Q: What does r2SCAN+rVV10 give for tetragonal Al$_{8}$Fe$_{4}$La (I4/mmm) (ε$_{biax}$ = -1.5% in the (001) plane) (remark: doubtful)?
A: The atomic volume is 14.7 Å^3/atom.

Task: estimate the CHGNet 0.3.0 (machine-learned potential) result for orthorhombic SnVO$_{4}$ (Pmc2$_{1}$).
Answer: atomic volume 12.6 Å^3/atom